Calculated properties

crystal & symmetry & case & functional & remark & result \\
\hline
monoclinic hafnium oxide & - & Ca_Hf-W_Hf complex, charge -1, spin 1/2, about C1 symmetry, nucleus: O with 1 W at 2.14 Å and 3 Hf at 2.16 to 2.26 Å, 2.14 Å from the atom with the most spin & r2SCAN on HSE06 geometries & in a test radical the isotropic part was over 25% off the all-electron value & ¹⁷O hyperfine coupling (Axx + Ayy + Azz)/3 -4.63 MHz; ¹⁷O anisotropic HFCC A_aniso (A∥ = A_iso + 2A_aniso) -3.75 MHz \\
cubic yttrium oxide & Ia3̄ & Sb_Y center, charge +1, spin 1/2, on the Y site with 6 O at a mean 2.28 Å, about C3 symmetry, nucleus: O with 1 Sb at 2.12 Å and 3 Y at 2.32 to 2.40 Å, 2.12 Å from the atom with the most spin, mean of 3 alike & HSE06 & this charge is never the stable one & ¹⁷O hyperfine coupling (Axx + Ayy + Azz)/3 -52.3 MHz; ¹⁷O anisotropic HFCC A_aniso (A∥ = A_iso + 2A_aniso) -12.7 MHz; e²qQ/h for ¹⁷O -4.51 MHz; EFG asymmetry parameter η 0.18; Voronoi atomic spin population ρ 0.082 electrons; atomic s spin population ρs (PAW sphere) 0.006 electrons \\